Calculated properties

Compound & Symmetry & Method & Result \\
\hline
C$_{8}$H$_{8}$N$_{2}$S & P$\bar{1}$, no. 2 & r2SCAN+rVV10 shifted to the HSE06 gap & refractive index at 589 nm for light polarized at 29° to b 1.60; refractive index at 589 nm in a direction 47° from the a axis 1.99; refractive index (589 nm, 43° from c) 2.43 \\
Y$_{3}$CuAu$_{2}$ intermetallic & P$\bar{3}$m1, no. 164 & r2SCAN meta-GGA & wavelength of the reflectance dip 530 nm; dip reflectance 30 % \\
palladium rhodium telluride (Pd$_{2}$RhTe$_{2}$) & Ibam, no. 72 & r2SCAN meta-GGA & V$_{zz}$ at the Pd nucleus -3.24 ×10²¹ V/m²; palladium electric field gradient (EFG) asymmetry parameter 0.83; magnitude of e²qQ/h at the Pd site 51.7 MHz; highest-frequency Pd NQR line 14.1 MHz; V$_{zz}$ at the Rh nucleus 3.12 ×10²¹ V/m²; rhodium electric field gradient (EFG) asymmetry parameter 0.41 \\
C$_{12}$H$_{24}$INaO$_{6}$ & R$\bar{3}$, no. 148 & r2SCAN+rVV10 & G 8.9 GPa; tensile modulus 22.6 GPa; Poisson's ratio (μ) 0.27; crystallographic density D$_{x}$ 1.72 g/cm^3; bulk modulus B 15.9 GPa; universal anisotropic index 0.30 \\
Ni$_{5}$Rh$_{2}$Cu intermetallic & I4/mmm, no. 139 & r2SCAN meta-GGA & magnetization 0.69 T; spin polarization at the Fermi level -56 % \\
silver hexafluoroarsenate & P$\bar{3}$1c, no. 163 & r2SCAN meta-GGA & G 5.4 GPa; tensile modulus 14.5 GPa; Poisson's ratio (μ) 0.35; crystallographic density D$_{x}$ 4.38 g/cm^3; bulk modulus B 16.2 GPa; universal anisotropic index 8.3 \\
titanium manganese aluminum carbide (TiMn$_{2}$AlC$_{2}$) & P6$_{3}$/mmc, no. 194 & r2SCAN meta-GGA & small-sphere absorption in water over the 400–700 nm range 11 μm²/μm³; small-sphere absorption in water over the 700–1350 nm range 4.0 μm²/μm³ \\
Zr3TiZn4 & P4/mmm & r2SCAN meta-GGA & D(E$_{F}$) 0.19 per eV per atom \\
ScYSi$_{4}$CN$_{6}$ & P6$_{3}$mc, no. 186 & r2SCAN meta-GGA & Y 4d orbital occupancy per atom 1.2; DOS-weighted average of E − E$_{VBM}$ over occupied Y 4d states -2.54 eV; Sc 3d orbital occupancy per atom 1.3; DOS-weighted average of E − E$_{VBM}$ over occupied Sc 3d states -2.83 eV; Si 3p orbital occupancy per atom 1.2; DOS-weighted average of E − E$_{VBM}$ over occupied Si 3p states -4.45 eV \\
TiPd$_{6}$Zn$_{5}$ intermetallic & P2/m, no. 10 & r2SCAN meta-GGA & worst-axis resistivity scaling figure of merit ρ$_{0}$ × λ 30.0 ×10⁻¹⁶ Ω m² \\
Mg3Pd5 & Cmmm & r2SCAN meta-GGA & reflectance at 450 nm 57 %; reflectance at 550 nm 63 %; reflectance at 633 nm 65 %; reflectance at 650 nm 65 % \\
Rh$_{3}$CuGa$_{2}$ intermetallic & P$\bar{3}$m1, no. 164 & r2SCAN meta-GGA & B$_{0}$ 214 GPa \\
Fe2PaHfO8 & I-4m2 & r2SCAN+U & minimum iron–oxygen bond distance d$_{min}$ 1.83 Å; minimum hafnium–oxygen bond distance d$_{min}$ 2.12 Å; minimum protactinium–oxygen bond distance d$_{min}$ 2.18 Å \\
platinum silver antimonide (PtAgSb) & F$\bar{4}$3m, no. 216 & r2SCAN meta-GGA & imaginary dielectric function ε$_{2}$ (interband only) at 3 eV 9.8; imaginary dielectric function ε$_{2}$ (interband only) at 5 eV 5.2 \\
titanium vanadium arsenide (TiVAs) & Pnma, no. 62 & r2SCAN meta-GGA & reflectance at 450 nm 52 %; reflectance at 550 nm 53 %; reflectance at 633 nm 56 %; reflectance at 650 nm 56 % \\
ScIr4Al3 & P4/mmm & r2SCAN meta-GGA & average Bader charge of Sc 1.60 e; average Bader charge of Ir -2.06 e; average Bader charge of Al 2.21 e \\